Calculations on gaseous InH(OEt) (name: ethoxohydridoindium) with ωB97X-D3(BJ) yield a zero-point energy E_ZP of 2.034 eV.
With RPBE//rev-vdW-DF2, we obtain for SiFI₂(a) → SiFI(a) + I(a) on the Si-terminated (112) face of the tetragonal polymorph of MoSi₂ (remark: not checked against measurements) a Δ_rE for separately adsorbed species of -0.44 eV.
With HSE06-D3(BJ)//r2SCAN+rVV10, we obtain for the reaction Ru(tmm)(CO)3 → Ru(tmm)(CO)2* + CO (Ru(tmm)(CO)3 = tricarbonyl(trimethylenemethane)ruthenium) at a full inhibitor layer of (dimethylamino)trimethylsilane (bound by SiMe3(NMe2) + H* → SiC3H9* + C2H7N; 3.4 per nm²) on a-InGaZnO₄ slab with 6.9 surface OH per nm² (1.16 nm² cell) (remark: not checked against measurements; a structure isn't fully relaxed; from a constrained structure, not a true saddle; one patch of a glass that a learned potential made; the slab has a lower form) a transition-state energy referenced to the reactants at infinite separation of 3.34 eV, an energy barrier with respect to the adsorbed state of 3.80 eV and a shift of the transition-state energy by the inhibitor, inhibited less uninhibited surface, each at its best site of 2.62 eV.
With rev-vdW-DF2, we obtain for single Sr atom on freestanding pristine monolayer 1H-TaS₂ (remark: not checked against measurements) a ΔE‡ for passage through the sheet, relative to the landing site of 6.52 eV.
With HSE06 hybrid DFT, we obtain for a complex of gallium on the aluminum site and an aluminum monovacancy in sapphire (aluminum oxide) (in the lowest form on its migration path) (remark: a rival form or path lies close; not checked against measurements) a minimum eigenvalue of the elastic dipole tensor P(q = -3), electron chemical potential at the VBM (positive for a defect that expands the host) of 1.5 eV, an intermediate principal value of the force dipole tensor (elastic dipole, positive for dilation of the crystal) in the -3 charge state, E_F at the valence band top of 22.9 eV and a largest principal value of the elastic dipole tensor in charge state -3 with the Fermi level at the VBM (positive for lattice expansion) of 22.9 eV.
With r2SCAN-D4//ωB97X-D3(BJ), we obtain for the gas-phase dissociative electron attachment e⁻ + AlS → Al + S⁻ (remark: not checked against measurements) a thermochemical onset at 0 K of 2.27 eV.
Calculations on a Zn atom (neighbours O at 1.89, 1.90 and 1.95 Å; nearest metal Zn at 3.11 Å; 2.48 Å from the defect) at an O vacancy (charge +2; the missing O was bonded to 1 In and 3 Zn; nearest metals In at 1.6 Å, Zn at 2.5 Å, Zn at 2.5 Å, Zn at 2.7 Å and Ga at 3.0 Å) in amorphous In-Ga-Zn oxide (In:Ga:Zn = 1:1:4) with r2SCAN meta-GGA (remark: not checked against measurements; a learned potential made the glass; without the cell's charged background, about 0.2 eV higher per unit of positive charge; with the core hole its sign may differ) yield a Zn 1s XPS binding energy shift (initial-state approximation) referenced to the mean of all Zn sites in the defect-free film of 0.76 eV and an initial-state Zn 1s core-level binding energy shift relative to the same atom in the defect-free structure of 1.13 eV.
With B2GP-PLYP-D3(BJ)//ωB97X-D3(BJ), we obtain for gaseous SeH(SiH3) (name: hydrido(silyl)selenium) (remark: not checked against measurements) an ionisation energy (vertical) of 9.36 eV and an IE_ad of 9.10 eV.
Calculations on the reaction MoOBr* → MoO* + Br* on Mo(321) with RPBE//rev-vdW-DF2 yield an intrinsic activation energy of the surface step, from the adsorbed reactant of 0.04 eV.
With optB88-vdW//r2SCAN+rVV10, we obtain for the reaction HfCp(NMe2)3 → Hf(C5H5)(NMe2)2* + NMe2* (HfCp(NMe2)3 = (cyclopentadienyl)tris(dimethylamido)hafnium) at a full inhibitor layer of benzenethiol (bound by PhSH → C6H5* + S* + ½ H2; 2.0 per nm²) on W (110), bare (1.48 nm² cell) (remark: not checked against measurements; the inhibitors move aside, over an unknown barrier) a transition-state energy referenced to the reactants at infinite separation of 1.40 eV, an energy barrier with respect to the adsorbed state of 2.56 eV, a shift of the transition-state energy by the inhibitor, inhibited less uninhibited surface, each at its best site of 3.63 eV and an E(adsorbed products) − E(separated reactants) of 0.66 eV.
Calculations on silicon (Si) in Fd3̄m (in hydrostatic tension) with HSE06 on r2SCAN geometries (remark: on a coarse k-mesh that may miss the band edges) yield a band gap at the r2SCAN maximum stress of 0.00 eV.
Calculations on an undercoordinated Si atom with three C neighbours near the interface of 4H-SiC/SiO₂ on the polar faces of the 4H-SiC (0.8 Å into the 4H-SiC from interface 1, the Si face, (0001), of 4H-SiC against SiO2, total charge 0, reaction: Si-H + HCl → Si-Cl + H2) with r2SCAN+rVV10 (remark: one path at one site in one model; not checked against measurements) yield a forward energy barrier of 1.39 eV, an E_a,rev of 1.21 eV and a total-energy change from initial to final state of 0.19 eV.
With harmonic transition-state theory on optB88-vdW//rev-vdW-DF2, we obtain for the reaction cyclo[C(CH3)CH2CH2CHCH]* → MeCpH* + H* on Sc/Si-terminated ScSi(010) (axes c < a < b) (MeCpH: 1-methylcyclopentadiene) (remark: the same calculation in rev-vdW-DF2 missed its lab check on barriers; the program warned about an electronic state; the barrier may be too low, as DFT didn't follow the whole path) a log10 of the rate constant of the forward reaction in s⁻¹ at 200 °C of 5.4, a log10 of the rate constant of the forward reaction in s⁻¹ at 300 °C of 6.6 and a log10 of the rate constant of the forward reaction in s⁻¹ at 400 °C of 7.5.
Calculations on a C atom (in C3H9AlNO; bonded to H, O and 2 C) of the adsorbed product of the step O-AlMe(OiPr)* + NH3 → O-Al(NH2)(OiPr)* + CH4 (earlier: AlMe2(OiPr) monomer binds at O-H and loses Me as CH4) on α-cristobalite SiO₂ (101) with silanol number α_OH = 4.9 nm⁻² (single silanols) (coverage 0.61 per nm²) with r2SCAN on r2SCAN+rVV10 geometries (remark: the product may have lower forms) yield a net Bader charge of the carbon atom in the ground state of 0.58 e, a q_Bader(C) with the core hole (hole charge included) of -0.54 e and an increase in the adsorbate's Bader electron population with the core hole (an overestimate of the charge transfer) of 0.08.
Calculations on monolayer InSe on a polar monolayer of α-In2Se3-type Al2Te3 (1×1 on 1×1 cells, the polar layer strained to fit, as the polar layer's dipole switches from away from InSe to toward it) with HSE06-D3(BJ) on r2SCAN+rVV10 geometries (remark: not checked against measurements) yield an energy change ΔE of 1.06 meV Å⁻² and a shift of the electrostatic potential in the vacuum above relative to that in the vacuum below of 2.921 V.
Calculations on the surface reaction CHCHCHCHCH* → CHCHCCHCH* + H* on the Ni-terminated δ-Ni₂Si(100) surface (axes b < a < c) with r2SCAN+rVV10//rev-vdW-DF2 (remark: the same calculation in rev-vdW-DF2 missed its lab check) yield an intrinsic activation energy of the surface step, from the adsorbed reactant of 0.69 eV.
With LAK on r2SCAN geometries, we obtain for an In atom (bonded to 6 O; 2.23 Å from the defect) at an O vacancy (charge +2; the missing O was bonded to 3 In and 1 Ga; nearest metals In at 2.2 Å, In at 2.3 Å, In at 2.4 Å, Ga at 2.4 Å and In at 3.1 Å) in amorphous oxide with a metal composition of In:Ga:Zn = 4:1:1 (remark: such values missed their lab check, which had only other elements; a learned potential made the glass) a C_Q(¹¹⁵In) of -222 MHz.
With r2SCAN-D4//ωB97X-D3(BJ), we obtain for the gas-phase dissociation [CuF]2 → CuF + CuF (remark: not checked against measurements) a dissociation energy at 0 K of 2.21 eV.
With LAK on r2SCAN geometries, we obtain for an O vacancy (charge +1; the missing O was bonded to 1 In and 2 Zn; nearest metals Zn at 1.6 Å, In at 2.0 Å, Zn at 2.5 Å, Zn at 3.3 Å and Zn at 3.4 Å) in amorphous oxide with a metal composition of In:Ga:Zn = 2:1:3 (remark: not checked against measurements; a learned potential made the glass; the structure isn't a minimum in HSE06; it may ionize in a larger cell; this form is never the stable one in HSE06) a second-moment width √M_2 of the full In, Ga and H ESR hyperfine envelope of 232.1 mT, a square root of the second central moment of the full EPR spectrum due to In, Ga and H hyperfine interactions without the nucleus contributing most of 13.5 mT and a participation ratio P of the spin distribution (~160-atom cell, whole cell = 1) of 0.051.
Calculations on palladium diffusing by the vacancy mechanism in nickel monoaluminide (NiAl) in Pm3̄m (on Ni's site, paired with a vacancy of Ni) with r2SCAN meta-GGA (remark: not checked against measurements) yield a vacancy–solute binding energy, positive for attraction of 0.04 eV.
Calculations on the gas-phase dissociative electron attachment e⁻ + AlHMe → AlH⁻ + CH3 with r2SCAN-D4//ωB97X-D3(BJ) (remark: not checked against measurements) yield a thermochemical onset at 0 K of 1.68 eV.
With PBEsol (partly with r2SCAN force constants) + T-matrix and Boltzmann transport, we obtain for a hydrogen interstitial defect in zinc-blende gallium(III) arsenide (charge -1, no free-carrier scattering, 1e20 defects/cm³) (remark: the same calculation in r2SCAN missed its lab check on dopants that give free carriers; the defect's scattering is probably a little low; from a small supercell, whose images affect the defect strongly) an avg. phonon-defect scattering rate (ΔIFC only, f = 0.5 THz) of 0.056 ns⁻¹, an avg. phonon-defect scattering rate (ΔIFC only, f = 1 THz) of 2.1 ns⁻¹, an avg. phonon-defect scattering rate (ΔIFC only, f = 1.5 THz) of 91 ns⁻¹, an avg. phonon-defect scattering rate (ΔIFC only, f = 2 THz) of 54 ns⁻¹, an avg. phonon-defect scattering rate (ΔIFC only, f = 3 THz) of 36 ns⁻¹ and an avg. phonon-defect scattering rate (ΔIFC only, f = 4 THz) of 81 ns⁻¹.
Calculations on Ga(NEt2)3 adsorbed on bare Cu(111) (coverage 0.67 per nm², intact) with r2SCAN+rVV10 yield a total Bader charge summed over the adsorbate atoms, net of nuclear charge of -0.21 e and a work function change upon adsorption of -1.07 eV.
Calculations on the reaction Al(CH3)2* + RuCl2(CO)3* → Al(CH3)2Cl* + RuCl(CO)3* on Ru(0001) with RPBE//rev-vdW-DF2 (remark: only an estimate, as no saddle converged) yield an E_TS − E_IS, with the reactants adsorbed separately as the initial state of 0.58 eV.